Simulation summary

HSE06 hybrid DFT run on B2 CoAl (Pm-3m) finished: mean density of states in a window of roughly ±0.4 eV centred on EF = 0.234 states/eV per atom
BEEF-vdW run on BaBiF2Sr (I4mm), neutral missing Ba atom (v(Ba)), 25 atoms per supercell finished: mean density of states in a window of roughly ±0.4 eV centred on EF = 0.200 states/eV per atom
HSE06 hybrid DFT run on Co3Si (Fm-3m) finished: mean density of states in a window of roughly ±0.4 eV centred on EF = 0.375 states/eV per atom, degree of spin polarisation around EF = -35.92 %, largest atomic spin magnetic moment = 1.991 μ_B
DFT (PBEsol) run on Ni3Pt (Cmmm), neutral H interstitial (H(i)), 32 atoms per supercell finished: mean density of states in a window of roughly ±0.4 eV centred on EF = 1.454 states/eV per atom, degree of spin polarisation around EF = -52.14 %, total spin moment ms of the cell = 18.42 μ_B, largest atomic spin magnetic moment = 0.726 μ_B
r2SCAN meta-GGA run on La2O2Sn3Y4 (I4/mmm), neutral Y on the Sn site (Y(Sn)) (9-fold site), 33 atoms per supercell finished: mean density of states in a window of roughly ±0.4 eV centred on EF = 0.523 states/eV per atom
HSE03 run on AlInScY (P4mm), neutral Y on the In site (Y(In)), 32 atoms per supercell finished: mean density of states in a window of roughly ±0.4 eV centred on EF = 0.602 states/eV per atom
r2SCAN+rVV10 run on Ni3Se4V (P-43m), Cr substituting for vanadium (Cr(V)), sublattice concentration 1/4 (remark: doubtful: the cells may be in different spin or electronic states, so their differences needn't come from the stated change) finished: mean density of states in a window of roughly ±0.4 eV centred on EF = 0.611 states/eV per atom
r2SCAN+D3(BJ)-ATM run on 1T-S2Ta, Zr substituting for Ta (Zr(Ta)), x_Zr = 11.1% finished: mean density of states in a window of roughly ±0.4 eV centred on EF = 0.441 states/eV per atom